1. monoclinic HfO₂ [P2₁/c, No. 14], N replacing O, charge 0, spin 1/2, on the O site with 3 Hf at a mean 2.08 Å, about C1 symmetry, nucleus: O with 3 Hf at 2.03 to 2.15 Å, 2.78 Å from the atom with the most spin: r2SCAN on HSE06 geometries (remark: this charge is never the stable one; in a test radical the isotropic part was over 25% off the all-electron value) isotropic ¹⁷O hyperfine constant A_iso -13.6 MHz, anisotropic ¹⁷O hyperfine coupling constant b (A∥ = a + 2b) -6.24 MHz
2. saddle point for C migration into the Si-terminated (101̄2) surface of TaSi₂, C coverage 1.0 atoms/nm², between the most stable surface site and the most stable subsurface site up to 2.15 Å deep: rev-vdW-DF2 largest host-lattice atomic displacement u_max 1.03 Å, host-lattice strain energy 0.88 eV
3. GaN [P63mc], wurtzite structure, in tension along [10-11], other stresses relaxed: RPBE (remark: not checked against measurements) engineering strain corresponding to the ideal tensile strength 16.4 %
4. methylated amorphous SiO2 (a model of SiOCH), with 2.8 Si-CH3 and 1.4 OH per nm², reaction O-H* + SiH3Cl → O-SiH2Cl* + H2, 1.45 nm² cell, gas at 10 Pa: transition-state theory on HSE06-D3(BJ)//r2SCAN+rVV10 (remark: r2SCAN+rVV10 missed its lab check on sticking probabilities; one patch of a glass that a learned potential made; the slab may have a lower form; with estimated vibrations) log10 of the net rate per site in s⁻¹ at 150 °C, ignoring competing reactions -11.6, log10 of the net rate per site in s⁻¹ at 250 °C, ignoring competing reactions -9.3, log10 of the net rate per site in s⁻¹ at 350 °C, ignoring competing reactions -7.7, log10 of the net rate per site in s⁻¹ at 450 °C, ignoring competing reactions -6.6
5. Mo2N [I41/amd], Co on N's site: r2SCAN (remark: not checked against measurements; the host's order may not be its lowest; the perfect host can distort, which makes this less sure) dissolution energy of Co with bulk Co and N₂ as reference states 4.14 eV
6. alpha-Al₂O₃ [R3̄c, No. 167], Ar in an interstitial position: r2SCAN (remark: the spin is unsure; a lower state may be missing; the guest may have taken a host atom's site) number of unpaired electrons in the +2 charge state 0.0
7. gas-phase reaction HfI4 + Si(OH)(OSiH3)3 → Hf(OH)I3 + SiI(OSiH3)3, second reactant: a molecular model of a lone silanol; surface modeled: silica: transition-state theory with Eckart tunneling on r2SCAN-D4//ωB97X-D3(BJ) (remark: not checked against measurements; another of the model's groups binds in the highest saddle, which may lie too low) log₁₀[k∞(100 °C)/(cm³ molec⁻¹ s⁻¹)] -24.0, log₁₀[k∞(200 °C)/(cm³ molec⁻¹ s⁻¹)] -22.6, log₁₀[k∞(300 °C)/(cm³ molec⁻¹ s⁻¹)] -21.7, log₁₀[k∞(400 °C)/(cm³ molec⁻¹ s⁻¹)] -21.0
8. fluorinated wurtzite ZnO(0001), with 5.6 bridging F per nm²: r2SCAN ΔSCF on r2SCAN+rVV10 geometries (remark: its lab check passed, but had no case like this; the slab has an unscreened polarization field) EB(O 1s) (interior site ~5 Å deep, E_vac = 0, calibrated to one experimental line) 535.95 eV